{"formula": "a Si vacancy near the interface of SiO2 on 4H-SiC(11-20)", "case": "6.8 Å into the 4H-SiC from interface 2, at a site bonded to 4 C", "xc": "HSE06", "remark": "one site in one model; this method missed its lab check", "C-13 Fermi-contact coupling constant of the atom with the highest spin density, charge state -3 [MHz]": 125.5}